Simulation summary

| formula | symmetry | system | method | remark | formation energy with Fermi level in mid gap [eV] |
|---|---|---|---|---|---|
| ordered Cd0.25Zn0.75Te | #215 | Te antisite on the Cd site (Te_Cd), under the most favorable growth conditions for the defect | r²SCAN+rVV10 with HSE06 band edges | further charges may be stable | 1.84 |